Calculated properties

Task: estimate the LDA result for rs-MgO (16-f.u. supercell, 8 Mg replaced with Be) (one quasi-random cell, stress-free, space group P1, pseudocubic axes a ≤ b ≤ c, single domain at 0 K and fixed strain) (remark: the same calculation in r2SCAN+rVV10 missed its lab check; the rock-salt cell is probably only metastable; r2SCAN+rVV10 misses the rise in permittivity seen in real (Be,Mg)O films).
Answer: mean static permittivity 12.7, static permittivity along a 15.4, static permittivity along b 10.3 and static permittivity along c 12.3

Q: What does r2SCAN give for Mn substituting for Al at the Σ3 (111)[1-10] symmetric tilt grain boundary in CsCl-type RhAl (most stable site, one solute atom per 0.61 nm²)?
A: The shortest Mn-Rh distance from the solute is 2.60 Å, the shortest Mn-Al distance from the solute is 2.82 Å, the Hirshfeld magnetic moment of the Mn solute is 3.91 μB and the Voronoi volume of the Mn solute is 13.7 Å³.

Q: What does r2SCAN give for the Σ13 (111) twist grain boundary in fcc Ir (remark: not checked against measurements)?
A: The work of separation is 4.16 J/m².

Task: estimate the binary-encounter-Bethe (BEB) theory on Hartree-Fock orbitals with an ωB97M-V threshold result for gaseous SnMe3(SMe) (name: (methanethiolato)trimethyltin) (remark: not checked against measurements).
Answer: peak total electron-impact ionization cross section 19.6 Å² and electron energy at the peak of the ionization cross section 66 eV